Q: What does r2SCAN+U give for Fe10OF19 (Amm2)?
A: The mass density is 4.29 g/cc and the formation energy ΔEcp relative to the most competing phases is 10 meV atom⁻¹.

Task: estimate the r2SCAN result for TmPd2Si (Pnma).
Answer: mass density 9.98 g/cc, formation energy ΔEcp relative to the most competing phases -9 meV atom⁻¹ and DOS at the Fermi level 0.31 per eV per atom

In experiments on BiAsO4 (P21/c), the density is 7.14 g/cm³ (monoclinic, 298 K).
Q: What does r2SCAN give for rooseveltite (bismuth orthoarsenate)?
A: The mass density is 7.14 g/cc, the formation energy ΔEcp relative to the most competing phases is -135 meV atom⁻¹ and the cohesive energy is 4.18 eV per atom.

Task: estimate the r2SCAN result for InWO4 (P2/c).
Answer: mass density 8.33 g/cc, formation energy ΔEcp relative to the most competing phases 73 meV atom⁻¹, cohesive energy 5.63 eV per atom and DOS at the Fermi level 0.26 per eV per atom

Q: What does r2SCAN+U give for Zn4Fe4Rh3VO16 (C2/m)?
A: The mass density is 6.04 g/cc and the formation energy ΔEcp relative to the most competing phases is 4 meV atom⁻¹.

Q: What does r2SCAN+rVV10 give for AgZn2AlSe4 (I-42m)?
A: The mass density is 5.17 g/cc, the formation energy ΔEcp relative to the most competing phases is 10 meV atom⁻¹ and the cohesive energy is 3.39 eV per atom.

Q: What does r2SCAN+D4 give for SbTe2 (P-3m1)?
A: The mass density is 6.49 g/cc, the formation energy ΔEcp relative to the most competing phases is 68 meV atom⁻¹ and the DOS at the Fermi level is 0.68 per eV per atom.

Q: What does r2SCAN give for Dy4TcGa12 (Im-3m)?
A: The mass density is 8.38 g/cc, the formation energy ΔEcp relative to the most competing phases is 21 meV atom⁻¹ and the DOS at the Fermi level is 0.53 per eV per atom.

Task: estimate the r2SCAN result for Zr10Ga3Sb3 (P-62m).
Answer: mass density 7.21 g/cc, formation energy ΔEcp relative to the most competing phases 23 meV atom⁻¹, cohesive energy 5.29 eV per atom and DOS at the Fermi level 0.47 per eV per atom

Task: estimate the r2SCAN result for Fe3Ga3Si2 (P-1).
Answer: mass density 7.01 g/cc, formation energy ΔEcp relative to the most competing phases 154 meV atom⁻¹, cohesive energy 4.02 eV per atom and DOS at the Fermi level 0.32 per eV per atom

Q: What does r2SCAN+U give for VMo3O6 (R3)?
A: The mass density is 6.25 g/cc and the formation energy ΔEcp relative to the most competing phases is 11 meV atom⁻¹.

Q: What does r2SCAN give for La5Ga2 (C2/c) (no spin)?
A: The mass density is 6.35 g/cc, the cohesive energy is 4.00 eV per atom and the DOS at the Fermi level is 1.087 per eV per atom.

Q: What does r2SCAN give for Sc23ReSe24S24 (P1)?
A: The mass density is 4.18 g/cc, the formation energy ΔEcp relative to the most competing phases is 102 meV atom⁻¹ and the cohesive energy is 4.84 eV per atom.

Task: estimate the r2SCAN+rVV10 result for KAgZrS3 (P21/m).
Answer: mass density 4.01 g/cc, formation energy ΔEcp relative to the most competing phases -27 meV atom⁻¹ and cohesive energy 4.60 eV per atom

Task: estimate the r2SCAN result for LuCu2O4 (I41/a).
Answer: mass density 8.26 g/cc, formation energy ΔEcp relative to the most competing phases -65 meV atom⁻¹ and cohesive energy 5.24 eV per atom

Task: estimate the r2SCAN+rVV10 result for Na3AsSe3 (P213).
Answer: mass density 3.69 g/cc, formation energy ΔEcp relative to the most competing phases -42 meV atom⁻¹ and cohesive energy 3.03 eV per atom